Computed values

the clean GaN(101̄0) surface after uptake of 8.1 F atoms/nm² (A = 0.99 nm² per surface cell) was studied in r2SCAN+rVV10 (remark: a rebuilt layer, which a real surface needn't reach), where its shift of the vacuum level from the unmodified surface (against the potential deep in the slab) equals 1.76 eV.